Simulation summary

| formula | symmetry | case | method | result |
|---|---|---|---|---|
| YZnNiGe2 | I-4m2 | - | DFT-HSE06 | electronic DOS in a window of about ±0.2 eV centered on the Fermi energy 0.174 states/eV per atom |
| tetragonal BaMn2Sn2 | I4/mmm | +1.5% shear strain between [100] and [001] | HISS | electronic DOS in a window of about ±0.2 eV centered on the Fermi energy 0.109 states/eV per atom; largest local magnetic moment (spin contribution) 4.647 Bohr magnetons; total energy per atom referenced to zero strain 0.752 meV per atom; shear stress component 0.576 GPa |
| SnNiSb | F-43m | - | WC | electronic DOS in a window of about ±0.2 eV centered on the Fermi energy 0.638 states/eV per atom; mean Fermi velocity ⟨v_F⟩ 6.534 10⁵ m/s |
| rhombohedral KReCl6 | R-3 | - | r2SCAN+SOC | electronic DOS in a window of about ±0.2 eV centered on the Fermi energy 0.381 states/eV per atom; largest local magnetic moment (spin contribution) 1.599 Bohr magnetons; largest absolute orbital contribution to an atom's magnetic moment 0.329 Bohr magnetons |
| AuGa2AlAs4 | I-42m | - | DFT-r2SCAN | electronic DOS in a window of about ±0.2 eV centered on the Fermi energy 0.436 states/eV per atom |
| MgPtRhIn | F-43m | - | DFT-HSE06 | electronic DOS in a window of about ±0.2 eV centered on the Fermi energy 0.433 states/eV per atom; mean Fermi velocity ⟨v_F⟩ 5.556 10⁵ m/s |
| hexagonal Hf2Nb2Al3 | P6/mmm | on the lattice of Hf2Zr2Al3 | DFT-HSE06 | electronic DOS in a window of about ±0.2 eV centered on the Fermi energy 0.513 states/eV per atom |
| cubic NiS | Fm-3m | - | DFT-PBEsol | electronic DOS in a window of about ±0.2 eV centered on the Fermi energy 0.656 states/eV per atom; mean Fermi velocity ⟨v_F⟩ 6.916 10⁵ m/s; G_Hill 54.41 GPa; modulus of elasticity (Hill average) 146.4 GPa; relative total energy (R3m phase taken as zero) 155.5 meV per atom; Poisson's ratio from the Hill-averaged bulk and shear moduli 0.345 |
| cubic ZrIrAgIn | F-43m | - | TM | electronic DOS in a window of about ±0.2 eV centered on the Fermi energy 0.724 states/eV per atom; mean Fermi velocity ⟨v_F⟩ 3.685 10⁵ m/s |
| cubic MgZrIrNi | F-43m | - | HISS | electronic DOS in a window of about ±0.2 eV centered on the Fermi energy 0.507 states/eV per atom; mean Fermi velocity ⟨v_F⟩ 5.828 10⁵ m/s; second-order elastic constant C11 155.1 GPa; second-order elastic constant C12 169.9 GPa; second-order elastic constant C44 81.15 GPa |
| tetragonal Cu2ZnPbS4 | I-42m | - | optB88-vdW | electronic DOS in a window of about ±0.2 eV centered on the Fermi energy 0.375 states/eV per atom |
| tetragonal Pd2Ag2Al | I4/mmm | +1.5% shear strain between [100] and [001] | mBEEF | electronic DOS in a window of about ±0.2 eV centered on the Fermi energy 0.250 states/eV per atom; total energy per atom referenced to zero strain 0.513 meV per atom; shear stress component 0.799 GPa |